Simulation summary

2,3-dimethylbutadiene (dmbd) ligand-loss step Ru(dmbd)(CO)3* → Ru(CO)3* + dmbd* on Ru(10-15) precovered with 5.9 NH per nm², 1.69 nm² cell, dmbd: 2,3-dimethylbutadiene by optB88-vdW//rev-vdW-DF2 (remark: the same calculation in rev-vdW-DF2 missed its lab check on clean surfaces' barriers; the layer rearranges into a higher form than its reference, and a lower one may exist; the search may have missed a lower arrangement of the layer) → apparent activation barrier, referenced to the gas-phase reactant -2.31 eV
interstitial C near the interface of HfO2/SiO2 on Si(001) (model 2), 0.1 Å into the amorphous SiO2 from interface 3, the second interface of SiO2 with HfO2, bonded to 2 O + 1 Si at charge +2, bonded to 1 Hf + 1 O + 1 Si at charge -1 by HISS (remark: one site in one model; shallow levels aren't counted; includes a wider rearrangement of the stack) → stable charge state at the Si VBM 2 e, thermodynamically stable charge state for EF at the Si CBM -1 e